When Pt4Zn3Ge5 (P-4m2) is calculated with r²SCAN, from the optical spectrum, the plasma frequency of the Drude term is 5.41 eV. When rhombohedral BiGaO₃ (bismuth gallium oxide) (R3c) is calculated with hybrid DFT (HSE06), the theoretical Eg^dir is 4.46 eV. We ran r²SCAN+D4 on trigonal LiCd₂BrCl₄ (P3̄m1) (remark: without LO-TO splitting) and found that its highest phonon wavenumber at q = 0 (without LO–TO splitting) is 420 1/cm. When B2 LaMg (Pm-3m) is calculated with DFT-PBEsol, the ωln is 9.9 meV, the clean-limit London penetration depth is 63 nm, the clean-limit coherence length is 547 nm and the λ⟨ω²⟩ is 89 meV². When monoclinic AgAsS₂ (C2/c) is calculated with DFT (r2SCAN), the ε∞ is 13.24. We ran DFT (r2SCAN) on RhPS (Pca21) (temperature: 300) and found that its four-phonon (4ph) share of scattering among the phonons responsible for heat transport at room temperature from the Peierls–Boltzmann equation in r2SCAN is 2 % and its thermal-conductivity-weighted median phonon mean free path at room temperature from r2SCAN BTE calculations is 188.6 nm. When trigonal Sr₂HgN (strontium mercury nitride) (P3̄m1) is calculated with r²SCAN+rVV10, from the optical spectrum, the plasma frequency of the Drude term is 3.82 eV. When rhombohedral Li-Mg-Ga compound Li₂MgGa₃ (R3̄m) is calculated with DFT (r2SCAN), the total magnetic moment per atom is 0.00 μB/atom. When orthorhombic NbCoB₃ (niobium cobalt boride) (Cmcm) is calculated with a learned potential, quasi-harmonic to first order, on a structure that the potential relaxed and DFT didn't, the average linear thermal expansion coefficient at room temperature (machine-learning potential) is 6.0 ppm/K, the linear thermal expansivity α averaged over 300–1000 K with a machine-learned force field is 7.7 ppm/K, the MLIP-predicted mode-averaged Gruneisen parameter at room temperature is 1.60, the αV KT (300 K, ML potential) is 5.11 MPa/K, the axial thermal expansivity along a at room temperature using a machine-learned force field is 7.4 ppm/K and the MLIP-predicted axial thermal expansion coefficient αb at room temperature is 5.7 ppm/K. When tetragonal LiCoSi (lithium cobalt silicide) (P4/nmm) is calculated with DFT (r2SCAN), the DOS at the Fermi level is 0.25 per eV per atom. When rhombohedral CaGe₃Te₄ (R3m) is calculated with hybrid DFT (HSE06), the theoretical Eg^dir is 1.22 eV. We ran r²SCAN+rVV10, from the Fermi surface on orthorhombic Cs-Hg-Cd compound Cs₂Hg₅Cd (Amm2) and found that its average plasma frequency is 3.77 eV. When NaN3 (P-6m2) is calculated with DFT (r2SCAN), the static εr is 5.1. Experimentally, NaN3 (R-3m) has a static permittivity of 6.4. When B20 cobalt monogermanide (P2₁3) is calculated with r²SCAN, from the Fermi surface, the average plasma frequency is 0.95 eV. We ran DFT (r2SCAN) on MoNiP2 (P63/mmc) and found that its mean atomic volume is 13.4 Å3/atom. When tetragonal Ti₄AlSi₇ (titanium aluminum silicide) (I4̄m2) is calculated with DFT (r2SCAN), the root-mean-square Fermi speed ⟨v_F²⟩^(1/2) is 3.49 10⁵ m/s. We ran DFT (r2SCAN) on Ba2CaCl6 (P-62m) and found that its density ρ is 3.64 g/cc, its energy above the convex hull of competing phases is 29 meV per atom and its energy of cohesion is 4.40 eV/atom. When orthorhombic Fr-Sn-Bi compound Fr₂SnBi₂ (Ibam) is calculated with r²SCAN+rVV10, the density ρ is 6.48 g/cc and the energy above the convex hull of competing phases is 2 meV per atom. When monoclinic Zr₃TiGe₂O₁₂ (C2) is calculated with PBE0, the E_form is -2.92 eV/atom. We ran r²SCAN, from the optical spectrum on tetragonal BaPdSi₃ (barium palladium silicide) (I4mm) and found that its plasma frequency of the Drude term is 5.01 eV. When Sr2NbSbO6 (R-3) is calculated with DFT (r2SCAN), the density ρ is 5.63 g/cc and the energy of cohesion is 5.60 eV/atom. We ran r²SCAN+rVV10 on orthorhombic Na₂GeSeCl₂ (Pmn2₁) and found that its total magnetic moment per atom is 0.00 μB/atom. When Cs2AgHgBr6 (I4/mmm) is calculated with DFT (r2SCAN), the clean-limit coherence length (r2SCAN) is 343 nm, the intrinsic London penetration depth calculated with r²SCAN is 145 nm, the r2SCAN product λ⟨ω²⟩ of EPC constant and mean square phonon frequency is 49 meV² and the α²F-weighted log-average phonon energy from r2SCAN is 7.0 meV. We ran PBE0 on triclinic Na₂CaZrO₄ (sodium calcium zirconium oxide) (P1) and found that its E_form is -2.70 eV/atom. When monoclinic Cs₂Ag₃Br₇ (cesium silver bromide) (Pm) is calculated with r²SCAN+rVV10, the density ρ is 4.90 g/cc, the energy above the convex hull of competing phases is 113 meV per atom and the energy of cohesion is 2.66 eV/atom. We ran DFT-PBEsol on orthorhombic CH₂N₂ (Fdd2) and found that its mean atomic volume is 5.4 Å3/atom. When rhombohedral LuInO₂ (lutetium indium oxide) (R3m) is calculated with r²SCAN+rVV10, the total magnetic moment per atom is 0.00 μB/atom. We ran anisotropic Eliashberg theory in PBEsol on tetragonal Pt₅PbGe (platinum lead germanide) (P4/mmm) and found that its superconducting transition temperature from anisotropic Eliashberg theory is 0.0 K. When InTeCl (Pnnm) is calculated with hybrid DFT (HSE06), the theoretical Eg^dir is 2.58 eV. When tetragonal gold monochloride (AuCl) (I4₁/amd) is calculated with vdW-DF-cx, the mean atomic volume is 24.4 Å3/atom. We ran an independent-particle absorption spectrum (r²SCAN, shifted to HSE06's gap) on BaCu2O2 (I41/amd) and found that its birefringence value (Δn) at λ = 589 nm is 0.048, its refractive index at 589 nm is 2.37 and its theoretical optical absorption edge minus bandgap is 0.17 eV. We ran DFT (r2SCAN) on rhombohedral PaIO₆ (R3̄) and found that its total magnetic moment per atom is 0.00 μB/atom.